DFT results

r2SCAN meta-GGA predicts that orthorhombic RhPdPt [Pmmn] has a color coordinate L* of 91, an a* value of 0.00, a b* (CIELAB color) of 4 and a colour coordinate C* (CIELAB) of 4.
r2SCAN meta-GGA predicts that monoclinic La5Rh2Au5 [C2/m] has a color coordinate L* of 77, an a* value of -1, a b* (CIELAB color) of 3 and a colour coordinate C* (CIELAB) of 3.
r2SCAN meta-GGA gives rhombohedral Sr2ZnPtO6 [R-3] a color coordinate L* of 39, an a* value of 12, a b* (CIELAB color) of -9 and a colour coordinate C* (CIELAB) of 15.
r2SCAN meta-GGA predicts that tetragonal V2MoRu3 [P4/mmm] has a color coordinate L* of 84, an a* value of 0.00, a b* (CIELAB color) of 0.00 and a colour coordinate C* (CIELAB) of 0.00.